First-principles data

rev-vdW-DF2//r²SCAN+rVV10 predicts that the reaction O-H* + Ru(tmm)(CO)3 → O-Ru(CO)3(tmm·H)* (Ru(tmm)(CO)3 = tricarbonyl(trimethylenemethane)ruthenium) at a full inhibitor layer of HCOOH (bound by HCOOH + OH* → CHO2* + H2O; 4.1 per nm²), less one molecule per cell, on amorphous SiO2 with 4.1 OH per nm² (1.45 nm² cell) (remark: not checked against measurements; one patch of a glass that a learned potential made; the slab has a lower form) has a transition-state energy (relative to the separated reactants) of 0.82 eV, an activation barrier (from the adsorbed state) of 1.28 eV, a shift of the transition-state energy by the inhibitor (inhibited less uninhibited surface, each at its best site) of 0.58 eV and a reaction energy (from the separated reactants to the adsorbed products) of 0.06 eV.
rev-vdW-DF2//r²SCAN+rVV10 predicts that the reaction Hf(NEtMe)4 → C12H31HfN4* + H* (by C-H scission; Hf(NEtMe)4 = tetrakis(ethylmethylamido)hafnium) at a full inhibitor layer of ethanol (bound by EtOH → C2H5O* + ½ H2; 5.7 per nm²), less one molecule per cell, on bare ruthenium(0001) (1.57 nm² cell) (remark: not checked against measurements) has a transition-state energy (relative to the separated reactants) of 0.42 eV, an activation barrier (from the adsorbed state) of 1.06 eV, a shift of the transition-state energy by the inhibitor (inhibited less uninhibited surface, each at its best site) of 3.12 eV and a reaction energy (from the separated reactants to the adsorbed products) of -0.28 eV.
r²SCAN on r²SCAN+rVV10 geometries gives the reaction B-N + NH3 → B-NH2 + H-N of one molecule with one B-N bond in H-containing amorphous SiBCN (8 at.% H, simulated as Si28B24N54C8H10) (at one 1.58 Å bond picked as typical, with the attacked B bonded to 3 N, and the leaving N to 3 B and 1 Si at angles of 103°, 106° and 136° to the bond) (remark: barely checked against measurements; the glass is a bond-switching model; this glass's gap and easiest reactions may be those of defects; probably about 0.2 eV too low, to judge by coupled cluster on molecules) a transition-state energy (relative to the free gas and the empty glass) of 2.09 eV.
HSE06-D3(BJ)//r²SCAN+rVV10 gives the reaction [C4H9S]* + HfI4 → I* + [C4H9S]HfI3 at a full inhibitor layer of butanethiol (bound by BuSH + OH* → C4H9S* + H2O; 3.3 per nm²), less one molecule per cell, on amorphous HfO2 with 6.7 OH per 100 Å² of surface (1.19 nm² cell) (remark: not checked against measurements; from a constrained structure, not a true saddle; one patch of a glass that a learned potential made) a transition-state energy (relative to the separated reactants) of -1.94 eV and an activation barrier (from the adsorbed state) of 0.09 eV.
rev-vdW-DF2//r²SCAN+rVV10 predicts that the reaction [C4H7O]* + Hf(NMe2)4 → NMe2* + [C4H7O]Hf(NMe2)3* (Hf(NMe2)4 = tetrakis(dimethylamido)hafnium) at a full inhibitor layer of butanal (bound by butanal → C4H7O* + ½ H2; 5.6 per nm²), less one molecule per cell, on clean TiN(100) surface (1.78 nm² cell) (remark: not checked against measurements; an unconfirmed saddle) has a transition-state energy (relative to the separated reactants) of 1.32 eV and an activation barrier (from the adsorbed state) of 1.98 eV.
HSE06-D3(BJ)//r²SCAN+rVV10 predicts that the reaction [C4H9S]* + MoCl5 → Cl* + [C4H9S]MoCl4 at a full inhibitor layer of butanethiol (bound by BuSH + OH* → C4H9S* + H2O; 2.7 per nm²) on amorphous TiO2 with 4.1 OH per nm² (1.46 nm² cell) (remark: not checked against measurements; from a constrained structure, not a true saddle; one patch of a glass that a learned potential made; the products lie above the transition state) has a transition-state energy (relative to the separated reactants) of -1.66 eV.
HSE06-D3(BJ)//r²SCAN+rVV10 predicts that the reaction N-H* + HfCl4 → N-HfCl3* + HCl at a full inhibitor layer of benzoic acid (bound by PhCOOH + NH2* → C7H5O2* + NH3; 4.3 per nm²) on a-Si3N4 with 4.3 NH2/nm² and 4.3 NH/nm² (1.16 nm² cell) (remark: not checked against measurements; from a constrained structure, not a true saddle; its edge-sharing tetrahedra may be unusually reactive; one patch of a glass that a learned potential made; the slab has a lower form) has a transition-state energy (relative to the separated reactants) of 2.79 eV, an activation barrier (from the adsorbed state) of 3.30 eV and a shift of the transition-state energy by the inhibitor (inhibited less uninhibited surface, each at its best site) of 4.29 eV.
optB88-vdW//r²SCAN+rVV10 predicts that the reaction MoCl5 → MoCl4* + Cl* at a full inhibitor layer of acetic acid (bound by AcOH + OH* → C2H3O2* + H2O; 3.9 per nm²), less one molecule per cell, on amorphous Ta2O5 with 4.7 OH per 100 Å² of surface (1.27 nm² cell) (remark: not checked against measurements; one patch of a glass that a learned potential made; the slab has a lower form) has a transition-state energy (relative to the separated reactants) of -0.87 eV and an activation barrier (from the adsorbed state) of 0.85 eV.
HSE06-D3(BJ)//r²SCAN+rVV10 predicts that the reaction O-H* + Mo(PhEt)2 → O-Mo(PhEt)(PhEt·H)* (Mo(PhEt)2 = bis(ethylbenzene)molybdenum) at a full inhibitor layer of acetic acid (bound by AcOH + OH* → C2H3O2* + H2O; 5.4 per nm²), less one molecule per cell, on amorphous Al2O3 with 7.2 OH per 100 Å² of surface (1.11 nm² cell) (remark: not checked against measurements; a surface atom is drawn up, over an unknown barrier; an unconfirmed saddle; one patch of a glass that a learned potential made; the reference layer relaxed to a lower form; the slab has a lower form) has a transition-state energy (relative to the separated reactants) of 2.34 eV, an activation barrier (from the adsorbed state) of 3.06 eV and a shift of the transition-state energy by the inhibitor (inhibited less uninhibited surface, each at its best site) of 1.98 eV.
rev-vdW-DF2//r²SCAN+rVV10 gives the reaction MoOCl4 → MoOCl3* + Cl* at a full inhibitor layer of bis(dimethylamino)dimethylsilane (bound by SiMe2(NMe2)2 → SiC6H17N2* + ½ H2; 2.0 per nm²), less one molecule per cell, on bare molybdenum(110) (1.54 nm² cell) (remark: not checked against measurements) a transition-state energy (relative to the separated reactants) of -5.93 eV and an activation barrier (from the adsorbed state) of 0.05 eV.
rev-vdW-DF2//r²SCAN+rVV10 gives the reaction Hf(NMe2)4 → Hf(NMe2)3* + NMe2* (Hf(NMe2)4 = tetrakis(dimethylamido)hafnium) at a full inhibitor layer of HCOOH (bound by HCOOH → CHO2* + ½ H2; 7.4 per nm²) on bare tungsten(110) (1.48 nm² cell) (remark: not checked against measurements; from a constrained structure, not a true saddle; the inhibitors move aside, over an unknown barrier) a transition-state energy (relative to the separated reactants) of 2.78 eV, an activation barrier (from the adsorbed state) of 3.76 eV and a shift of the transition-state energy by the inhibitor (inhibited less uninhibited surface, each at its best site) of 5.78 eV.
r²SCAN+rVV10 predicts that the reaction [C4H9S]* + MoO2Cl2 → Cl* + [C4H9S]MoO2Cl at a full inhibitor layer of butanethiol (bound by BuSH → C4H9S* + ½ H2; 6.1 per nm²) on bare Cu(111) (1.48 nm² cell) (remark: not checked against measurements; a lower path may exist; from a constrained structure, not a true saddle) has a transition-state energy (relative to the separated reactants) of 1.34 eV and an activation barrier (from the adsorbed state) of 1.89 eV.
optB88-vdW//r²SCAN+rVV10 predicts that the reaction Ru(tmm)(CO)3 → C7H5O3Ru* + H* (by C-H scission; Ru(tmm)(CO)3 = tricarbonyl(trimethylenemethane)ruthenium) at a full inhibitor layer of (dimethylamino)trimethylsilane (bound by SiMe3(NMe2) → SiC5H14N* + ½ H2; 1.8 per nm²) on bare platinum(111) (1.67 nm² cell) (remark: not checked against measurements; the inhibitors move aside, over an unknown barrier) has a transition-state energy (relative to the separated reactants) of 1.13 eV, an activation barrier (from the adsorbed state) of 1.78 eV and a shift of the transition-state energy by the inhibitor (inhibited less uninhibited surface, each at its best site) of 3.34 eV.
rev-vdW-DF2 on r²SCAN+rVV10 geometries gives the reaction Si-O + HCl → Si-Cl + H-O of one molecule with one Si-O bond in H-free a-SiO_xC_y with 9 at.% C (cell composition Si42C10O64) (lowest found in a search over such bonds) (remark: barely checked against measurements; the glass is a bond-switching model; probably about 0.2 eV too low, to judge by coupled cluster on molecules) a transition-state energy (relative to the free gas and the empty glass) of 0.11 eV.
r²SCAN+rVV10 predicts that the reaction CoCp2 → Co(C5H5)* + C5H5* (CoCp2 = bis(cyclopentadienyl)cobalt) on bare cobalt(0001) (0.84 nm² cell) (remark: this method missed its lab check on barriers; from a constrained structure, not a true saddle) has a transition-state energy (relative to the separated reactants) of -1.18 eV.
PBE0-D3(BJ) on r²SCAN+rVV10 geometries gives the reaction Si-F + H2O → Si-OH + HF of one molecule with one Si-F bond in fluorosilicate glass (SiOF) with 7% F (modelled as Si36F8O68) (at one 1.58 Å bond picked as typical, with the attacked Si bonded to F at 1.58, O at 1.60, O at 1.60 and O at 1.63 Å, and the leaving F to 1 Si) (remark: barely checked against measurements; the glass is a bond-switching model; probably about 0.2 eV too low, to judge by coupled cluster on molecules) a transition-state energy (relative to the free gas and the empty glass) of 1.04 eV and an activation barrier (from the molecule's lowest state beside the bond) of 1.46 eV.
PBE0-D3(BJ) on r²SCAN+rVV10 geometries gives the reaction Si-H + HF → Si-F + H2 of one molecule with one Si-H bond in a-SiCN:H with 39 at.% H (modeled as Si36N22C28H54) (lowest found in a search over such bonds) (remark: barely checked against measurements; the glass is a bond-switching model; probably about 0.2 eV too low, to judge by coupled cluster on molecules) a transition-state energy (relative to the free gas and the empty glass) of 0.75 eV.
PBE0-D3(BJ) on r²SCAN+rVV10 geometries gives the reaction Si-O + HCl → Si-Cl + H-O of one molecule with one Si-O bond in methyl-terminated OSG (SiCOH) with Me/Si ≈ 0.33 (Si30C10O55H30 cell) (mean over 3 typical bonds) (remark: barely checked against measurements; the glass is a bond-switching model; probably about 0.2 eV too low, to judge by coupled cluster on molecules; at some sites a higher saddle may lie on the way) a transition-state energy (relative to the free gas and the empty glass) of 1.49 eV and an activation barrier (from the molecule's lowest state beside the bond) of 1.55 eV.
r²SCAN+rVV10 predicts that the reaction MoCl5 → MoCl4* + Cl* at a full inhibitor layer of bis(dimethylamino)dimethylsilane (bound by SiMe2(NMe2)2 + 2 H* → SiC4H13N* + C2H7N; 2.0 per nm²) on a-WO3 with 4.1 OH/nm² (W native oxide model) (1.46 nm² cell) (remark: not checked against measurements; from a constrained structure, not a true saddle; one patch of a glass that a learned potential made; other bonds change too; the reference layer relaxed to a lower form) has a transition-state energy (relative to the separated reactants) of -0.38 eV and a shift of the transition-state energy by the inhibitor (inhibited less uninhibited surface, each at its best site) of 0.36 eV.
r²SCAN+rVV10 predicts that the reaction [C4H9O3P]H* + Ru(EtCp)2 → [C4H9O3P]Ru(EtCp)* + EtCpH (Ru(EtCp)2 = bis(ethylcyclopentadienyl)ruthenium) at a full inhibitor layer of butylphosphonic acid (bound by BuPO3H2 + OH* → PC4H10O3* + H2O; 5.6 per nm²) on Cu2O(100) with 5.6 bridging OH per nm² (a model of copper's native oxide) (1.43 nm² cell) (remark: not checked against measurements; a surface atom is drawn up, over an unknown barrier; from a constrained structure, not a true saddle) has a transition-state energy (relative to the separated reactants) of 8.02 eV.
optB88-vdW//r²SCAN+rVV10 gives the reaction Ru(cymene)(chd) → Ru(cymene)* + chd (Ru(cymene)(chd) = (1,3-cyclohexadiene)(p-cymene)ruthenium) on NH2/NH3-terminated AlN(0001), with NH2 on 3/4 and NH3 on 1/4 of the topmost Al atoms (1.00 nm² cell) (remark: r2SCAN+rVV10 missed its lab check on barriers; a lower path may exist; from a constrained structure, not a true saddle; the polar slab has an unscreened field) a transition-state energy (relative to the separated reactants) of 1.65 eV.